Calculated properties

tetragonal BeMgSn₂As₄ in I4̄2m
functional: r2SCAN0
volume: 24.3 Å³/atom

tetragonal Ba₃PtO₄ in I4/mmm, -0.5% biaxial strain in the (001) plane
functional: PET-OMat-S+D3(BJ) (machine-learned potential)
volume: 18.3 Å³/atom

tetragonal Ga₂NAs in P4̄m2
functional: HSE06
volume: 16.3 Å³/atom

WNi3Cu2 in P4/mmm
functional: AM05
volume: 11.5 Å³/atom